Computed values

According to RPBE, the (201) surface of Mg$_{2}$Pd$_{4}$CdTl (Pbam) has a H adsorption energy (RPBE) of -0.29 eV. According to RPBE, the (301) surface of LiPt$_{6}$Zn$_{2}$ (P4$_{2}$/mnm) has a H adsorption energy (RPBE) of -0.61 eV, a ΔE$_{ads}$(OOH) at the RPBE level of 3.328 eV and a ΔE(*H) − ΔE(*OOH) (GGA-RPBE) of -3.93 eV. At the RPBE level, the (112) surface of Pd2Au5Zn (P4mm) shows a H adsorption energy (RPBE) of -0.25 eV, a S adsorption energy (RPBE) of -0.69 eV and a RPBE adsorption energy of H relative to that of S of 0.44 eV. According to RPBE, the (10-1) surface of Li3V6O16 (Pm) (remark: relaxed again to a volume 9% larger than its try's) has a H adsorption energy (RPBE) of -0.25 eV. At the RPBE level, the (001) surface of Ta$_{6}$Nb$_{3}$Te$_{2}$S$_{3}$ (P2$_{1}$/m) shows a H adsorption energy (RPBE) of 0.19 eV, a Cl adsorption energy (RPBE) of -1.38 eV and a RPBE adsorption energy of H relative to that of Cl of 1.57 eV. According to RPBE, the (20-1) surface of WGeAs (C2/m) has a H adsorption energy (RPBE) of -0.25 eV. At the RPBE level, the (101) surface of ZrIn (P4/mmm) shows a H adsorption energy (RPBE) of -0.59 eV, a ΔE$_{ads}$(OH) at the RPBE level of -1.40 eV and a ΔE(*H) − ΔE(*OH) (GGA-RPBE) of 0.82 eV. According to RPBE, the (20-1) surface of Au$_{2}$TlSb$_{2}$ (C2/m) (remark: relaxed again to a c axis 16% longer than its try's) has a H adsorption energy (RPBE) of 0.58 eV, a S adsorption energy (RPBE) of 0.13 eV and a RPBE adsorption energy of H relative to that of S of 0.45 eV. At the RPBE level, the (100) surface of Ru$_{4}$ZnP$_{2}$ (Pnma) shows a H adsorption energy (RPBE) of -0.29 eV. At the RPBE level, Ti$_{3}$SnO$_{8}$ (P2/m) shows a H adsorption energy (RPBE) of 0.07 eV. According to RPBE, the (10-10) surface of ThHg$_{3}$ (P6$_{3}$/mmc) has a H adsorption energy (RPBE) of 0.13 eV. According to RPBE, the (102) surface of MoGe2 (Pnma) has a H adsorption energy (RPBE) of -0.07 eV, a ΔE$_{ads}$(OH) at the RPBE level of -0.18 eV and a ΔE(*H) − ΔE(*OH) (GGA-RPBE) of 0.11 eV. At the RPBE level, the (001) surface of Nb$_{5}$Se$_{2}$S$_{2}$ (C2/m) shows a H adsorption energy (RPBE) of -0.03 eV. At the RPBE level, the (110) surface of Fe5Co4 (I4/mmm) shows a H adsorption energy (RPBE) of -0.461 eV, a ΔE$_{ads}$(CO) at the RPBE level of -1.37 eV and a ΔE(*H) − ΔE(*CO) (GGA-RPBE) of 0.91 eV. At the RPBE level, the (-112) surface of Pt$_{13}$B$_{2}$ (P-1) shows a H adsorption energy (RPBE) of -0.85 eV. At the RPBE level, the (021) surface of Hf$_{2}$ZrO (Cc) shows a H adsorption energy (RPBE) of -1.136 eV. According to RPBE, the (111) surface of Ti2Co21B6 (Fm-3m) has a H adsorption energy (RPBE) of -0.36 eV, a ΔE$_{ads}$(CH$_{3}$) at the RPBE level of 0.72 eV and a ΔE(*H) − ΔE(*CH$_{3}$) (GGA-RPBE) of -1.08 eV. According to RPBE, the (11-23) surface of Ti$_{9}$O$_{2}$N$_{4}$ (P-3c1) has a H adsorption energy (RPBE) of -0.939 eV. At the RPBE level, the (210) surface of NbNiSi (Pnma) shows a H adsorption energy (RPBE) of -0.63 eV, a S adsorption energy (RPBE) of -1.87 eV and a RPBE adsorption energy of H relative to that of S of 1.24 eV. At the RPBE level, the (101) surface of ErMnSi (Pnma) shows a H adsorption energy (RPBE) of -0.92 eV, a ΔE$_{ads}$(OH) at the RPBE level of -2.12 eV and a ΔE(*H) − ΔE(*OH) (GGA-RPBE) of 1.20 eV. At the RPBE level, the (132) surface of Fe$_{6}$GaAl$_{5}$ (Cmmm) (slab: large) shows a H adsorption energy (RPBE) of -0.427 eV. According to RPBE, the (0001) surface of Cs2AuZn2 (P3m1) has a H adsorption energy (RPBE) of -0.084 eV, a ΔE$_{ads}$(CO) at the RPBE level of -0.26 eV and a ΔE(*H) − ΔE(*CO) (GGA-RPBE) of 0.18 eV. At the RPBE level, the (001) surface of Hf$_{3}$Se$_{2}$ (I4/mmm) shows a H adsorption energy (RPBE) of 0.74 eV, a ΔE$_{ads}$(OOH) at the RPBE level of 3.732 eV and a ΔE(*H) − ΔE(*OOH) (GGA-RPBE) of -2.99 eV. At the RPBE level, the (011) surface of MnP-type PdGe (Pnma) shows a H adsorption energy (RPBE) of 0.028 eV, a ΔE$_{ads}$(CO) at the RPBE level of -0.27 eV and a ΔE(*H) − ΔE(*CO) (GGA-RPBE) of 0.30 eV.